formula & system & method & shortest bond length from As to the ligand's phenolic O [Å] & longest bond length from As to the ligand's phenolic O [Å] & minimum As–OH bond distance [Å] & max. arsenic–hydroxide bond length r(As–OH) [Å] \\
\hline
aqueous species As(C6H4O2)(OH)4⁻ & octahedral, singlet, ligand bound by 2 phenolic O; ligand, in any protonation state: catecholate & B3LYP-D4/C-PCM with no outer waters & 1.901 & 1.917 & 1.817 & 1.844 \\